At the r2SCAN level, magnesium manganese aluminum sulfide (Mg2MnAl3S8) in R-3m shows a net spin moment of 0.29 μB per atom.

According to r2SCAN, titanium vanadium indium carbide (Ti2V4In3C3) in C2/c has a NN V–C separation of 2.02 Å, a NN Ti–C separation of 2.11 Å and a NN Ti–In separation of 2.92 Å.

According to r2SCAN+rVV10, CeHICl in P-3m1 has an EFG tensor eigenvalue V_zz for H of -0.39 ×10²¹ V/m², an electric field gradient asymmetry η at the hydrogen nucleus of 0.00, a magnitude of the H quadrupole coupling constant of 0.027 MHz, a highest zero-field quadrupole resonance frequency of the H nuclei of 0.020 MHz, an EFG tensor eigenvalue V_zz for I of 6.46 ×10²¹ V/m² and an electric field gradient asymmetry η at the iodine nucleus of 0.00.

According to r2SCAN+rVV10, cesium potassium tin fluoride (CsKSnF4) in I4mm has a formation enthalpy of -2.75 eV/atom.

According to r2SCAN, Ca2CuO2F2 in I4/mmm has a Néel temperature of 171 K, a T_ord (mean field) of 377 K, a Curie–Weiss temperature of -342 K, a width of the magnon spectrum of 567 meV and a fastest spin-wave speed of 160 km s⁻¹.

According to HSE06, K2AgMnBr6 in P21/c has a largest unsigned sphere-projected magnetic moment among manganese sites of 4.31 μ_B and a largest unsigned sphere-projected magnetic moment among silver sites of 0.16 μ_B.

At the r2SCAN level, yttrium nickel platinum silicide (Y2NiPtSi4) in Amm2 shows a PDOS(E_F) of yttrium 4d orbitals per eV per atom of Y of 0.51, a PDOS(E_F) of nickel 3d orbitals per eV per atom of Ni of 0.32, a PDOS(E_F) of platinum 5d orbitals per eV per atom of Pt of 0.16 and a PDOS(E_F) of silicon 3p orbitals per eV per atom of Si of 0.20.

According to r2SCAN, Ce2CoIn8 intermetallic in P4/mmm has a n(In 5s) per atom summed over filled states of 1.1, an In 5s-band center vs. E_F (occupied states) of -5.40 eV, a n(In 5p) per atom summed over filled states of 1.9 and an In 5p-band center vs. E_F (occupied states) of -2.86 eV.

According to r2SCAN, Ta2Nb5Ga intermetallic in I4/mmm has a n(Ta 5d) per atom summed over filled states of 3.9, a Ta 5d-band center vs. E_F (occupied states) of -1.82 eV, a n(Nb 4d) per atom summed over filled states of 4.3, a Nb 4d-band center vs. E_F (occupied states) of -1.81 eV, a n(Ga 4s) per atom summed over filled states of 1.1 and a Ga 4s-band center vs. E_F (occupied states) of -7.03 eV.

At the r2SCAN level, barium chlorapatite (Ba5(PO4)3Cl) shows a non-SOC r2SCAN band gap of 5.86 eV.

At the r2SCAN level, WFe5Al2 intermetallic in I4/mmm shows a PDOS(E_F) of tungsten 5d orbitals per eV per atom of W of 0.49, a PDOS(E_F) of iron 3d orbitals per eV per atom of Fe of 0.73 and a PDOS(E_F) of aluminum 3p orbitals per eV per atom of Al of 0.17.

When Ge(SO4)2 (phase not stated) is measured, the density is 3.92 g/cm³. At the r2SCAN level, Ge(SO4)2 in R3 shows an elastic shear modulus of 36.5 GPa, a modulus of elasticity of 92.7 GPa, a Poisson's ratio ν of 0.27, a theoretical density of 3.30 g/cc, an incompressibility K of 66.1 GPa and a universal anisotropy index A^U of 0.24.